DFT results

Formula	Symmetry	Method	Product of resistivity and electron mean free path along the least favourable axis [×10⁻¹⁶ Ω m²]
Tb2Ni12As7	P-6	r2SCAN	51.5